r²SCAN run on NiGe2 (Fm-3m), (2 1 1) surface, nonmagnetic calculation finished: surface energy = 0.97 J m-2
r2SCAN+rVV10 run on Sr3BSbN2 (P212121), (111) surface (remark: may be polar) finished: surface energy = 0.80 J m-2
r²SCAN run on AlZn2SiPSe4 (C222), (0 6 1) surface finished: surface energy = 0.63 J m-2
r²SCAN run on Ta2Ba2O7 (Cmcm), (0 1 0) surface finished: surface energy = 0.38 J m-2
r²SCAN run on Ca10CO27P6 (P1), (1 1 0) surface finished: surface energy = 0.79 J m-2
r²SCAN run on Ni4GeSi (Pmn21), (021) surface, no spin finished: surface energy = 1.82 J m-2
r²SCAN run on In3P6N13 (R3m), (11-23) surface (remark: may be polar) finished: surface energy = 1.88 J m-2
r²SCAN run on AlZr3 (Pm-3n), (1 1 1) surface finished: surface energy = 1.75 J m-2